DFT results

r2SCAN meta-GGA gives cubic Ca2PdAu(111) surface (space group Fm-3m) a surface energy of 0.8 J/m2.